First-principles data

[HSE06] KGaSn in P63/mmc, no. 194: calculated smallest valence-to-conduction band gap at the same k-point = 0.507 eV, direction-averaged hole mass mh (harmonic mean) = 0.064 mₑ
[r²SCAN] CdHgZn2Te4 in Amm2: V/N = 31.8 Å³/atom
[optB86b-vdW] Y2Sc2AlN5 in R3m (remark: doubtful: it includes the strain energy of another functional's geometry): heat of formation = -1.82 eV/atom
[MACE-MPA-0 (machine-learned potential)] ordered CdS0.5Te0.25Se0.25 in I-4m2, no. 119: heat of formation = -0.42 eV/atom
[r²SCAN] ordered Ta0.5Nb0.5W0.5Mo0.5 in P4mm, no. 99: crystallographic density Dx = 13.76 g/cc, mean nearest-neighbour distance = 2.787 Å, lattice parameter along the a axis = 3.219 Å, unit-cell edge length c = 6.449 Å, mean Mo-site bond distance (CN = 8) = 2.785 Å; vs expt.: Ta0.5Nb0.5W0.5Mo0.5 (bcc, Im-3m): density = 13.7 g/cm³
[PBEsol] Rb2PtSe2 in Immm, no. 71 (remark: without LO-TO splitting): maximum zone-center phonon frequency (no LO-TO splitting) = 219 cm^-1
[HSE06] ordered CaSe0.8Te0.2 in Immm, no. 71: V/N = 27.5 Å³/atom
[PBEsol] SrPbSn2O6 in R3, no. 146, +0.8% strain applied along the [0001] axis: lowest Γ-point phonon frequency excluding acoustic modes (imaginary reported as negative) = 88.17 cm^-1, ⟨ε∞⟩ = 4.757, n∞ (orientational average) = 2.181, optical anisotropy Δn (ne − no) = -0.014